Simulation summary

Compound & Space group & Case & Theory & ΔH$_f$ [eV atom⁻¹] \\
\hline
La$_8$Bi$_7$IO$_{32}$ & P1, triclinic & no spin & r²SCAN & -2.11 \\
Zr$_4$Pt$_{13}$Au$_3$ & C2/m, monoclinic & - & r²SCAN & -0.87 \\
Pt$_5$Ga$_3$ & Pbam, orthorhombic & - & r²SCAN & -0.59 \\
La$_3$BC$_2$O & Cmcm, orthorhombic & - & r²SCAN & -1.16 \\